Al₂W₂SO₇ in Imm2 by rev-vdW-DF2 (remark: doubtful: it includes the strain energy of another functional's geometry) -> ΔE_mix vs. Cmmm WAlO₄ and Cmmm WAlS₄ 188.6 meV/atom